{"formula": "ordered SiTe1.5Se0.5", "sg": "I-4", "xc": "DFT-r2SCAN", "density ρ [g/cc]": 2.19, "decomposition energy (negative if stable) [meV per atom]": 36, "cohesive energy per atom [eV per atom]": 3.29}